Simulation summary

CoPtNi3Al5 intermetallic [P4mm, No. 99]; BEEF-vdW; mean density of states in a window of roughly ±0.4 eV centred on E_F: 0.461 states/eV per atom
Co2Ga2Sn intermetallic [P-3m1, No. 164], neutral Ga vacancy (V_{Ga}), 30-atom cell; r2SCAN; mean density of states in a window of roughly ±0.4 eV centred on E_F: 0.723 states/eV per atom; spin polarization ratio near the Fermi energy: -32.92 %
Ti2CrIr intermetallic [P4/mmm, No. 123], Pt substitutional on Ir (Pt_{Ir}), 1 in 8; r2SCAN (remark: doubtful: the cells may be in different spin or electronic states, so their differences needn't come from the stated change); mean density of states in a window of roughly ±0.4 eV centred on E_F: 0.606 states/eV per atom; M_tot per cell: 6.377 μB
niobium selenide NbSe2 [P63/mmc, No. 194]; rVV10; mean density of states in a window of roughly ±0.4 eV centred on E_F: 0.643 states/eV per atom
CrCo4Rh4 intermetallic [Cm, No. 8]; PBEsol (remark: doubtful); mean density of states in a window of roughly ±0.4 eV centred on E_F: 1.317 states/eV per atom; spin polarization ratio near the Fermi energy: -24.25 %; max. atomic spin moment m_s: 1.400 μB; ΔE_mix vs. I4/mmm CrRh8 and I4/mmm CrCo8: 38.69 meV/atom
Y2Cu3Zn4Al intermetallic [P-4m2, No. 115], Pb substitutional on Al (Pb_{Al}), 1 in 4; r2SCAN; mean density of states in a window of roughly ±0.4 eV centred on E_F: 0.504 states/eV per atom
Sc2PdZn5 intermetallic [P21/m, No. 11], Y substitutional on Sc (Y_{Sc}) (10-fold site), 1 in 8; PBEsol; mean density of states in a window of roughly ±0.4 eV centred on E_F: 0.461 states/eV per atom
Co3Cu2Al8 intermetallic [Cmmm, No. 65]; LDA; mean density of states in a window of roughly ±0.4 eV centred on E_F: 0.388 states/eV per atom
Mo3Se3I [R-3, No. 148], neutral I vacancy (V_{I}), 28-atom cell; PBEsol; mean density of states in a window of roughly ±0.4 eV centred on E_F: 0.588 states/eV per atom
CrSi4P4 [P1]; HISS; mean density of states in a window of roughly ±0.4 eV centred on E_F: 0.136 states/eV per atom; spin polarization ratio near the Fermi energy: -84.15 %; max. atomic spin moment m_s: 2.526 μB
Zr3Ti3Ge2Si [P31m], As substituting for Ge, 1 in 12; PBEsol; mean density of states in a window of roughly ±0.4 eV centred on E_F: 0.713 states/eV per atom
Fe3PtNi8 intermetallic [P2/m, No. 10], neutral Fe-on-Ni antisite (Fe_{Ni}) (site 5 of 5), 24-atom cell; r2SCAN; mean density of states in a window of roughly ±0.4 eV centred on E_F: 0.623 states/eV per atom; spin polarization ratio near the Fermi energy: -56.34 %; M_tot per cell: 32.75 μB; max. atomic spin moment m_s: 3.158 μB
ScPt2Zn intermetallic [I4/mmm, No. 139], neutral Zn vacancy (V_{Zn}), 32-atom cell; PBEsol; mean density of states in a window of roughly ±0.4 eV centred on E_F: 0.320 states/eV per atom
Hf4Zr3ScAl12 intermetallic [P1, No. 1]; r2SCAN; mean density of states in a window of roughly ±0.4 eV centred on E_F: 0.540 states/eV per atom; ΔE_mix vs. C2 HfZrAl3 and C2 HfScAl3: 3.923 meV/atom
La7Ir3 [P63mc]; PBEsol; mean density of states in a window of roughly ±0.4 eV centred on E_F: 1.046 states/eV per atom
tantalum ruthenium silicide TaRuSi [Pnma, No. 62], neutral Si vacancy (V_{Si}), 24-atom cell; HSE06; mean density of states in a window of roughly ±0.4 eV centred on E_F: 0.441 states/eV per atom
Y5Ir2Sb [Fmmm], neutral Ir-on-Sb antisite, 32-atom cell; HSE06; mean density of states in a window of roughly ±0.4 eV centred on E_F: 0.669 states/eV per atom
YIn7 intermetallic [Fm-3m, No. 225]; HSE06; mean density of states in a window of roughly ±0.4 eV centred on E_F: 0.425 states/eV per atom
Heusler MnCo2Si, Ru substitutional on Co (Ru_{Co}), 1 in 16; PBEsol; mean density of states in a window of roughly ±0.4 eV centred on E_F: 0.415 states/eV per atom; spin polarization ratio near the Fermi energy: 64.32 %; M_tot per cell: 39 μB; max. atomic spin moment m_s: 2.953 μB
Sr2PtZn3Ga4 intermetallic [C222, No. 21]; BEEF-vdW; mean density of states in a window of roughly ±0.4 eV centred on E_F: 0.431 states/eV per atom
Ba2As [Fm-3m]; rev-vdW-DF2; mean density of states in a window of roughly ±0.4 eV centred on E_F: 0.742 states/eV per atom
Ba3Fe2SnO9 [P4/mmm], Cr substituting for Fe, 1 in 4; PBEsol (remark: doubtful); mean density of states in a window of roughly ±0.4 eV centred on E_F: 0.219 states/eV per atom; spin polarization ratio near the Fermi energy: -43.95 %; M_tot per cell: 10.36 μB; max. atomic spin moment m_s: 3.363 μB
indium bismuth selenide In3Bi3Se8 [R-3m, No. 166]; PBEsol; mean density of states in a window of roughly ±0.4 eV centred on E_F: 0.245 states/eV per atom
MgGa6Al [P4/mmm], Sn substituting for Ga (next to 8 Ga and 4 Mg), 8.33% Sn; LDA; mean density of states in a window of roughly ±0.4 eV centred on E_F: 0.366 states/eV per atom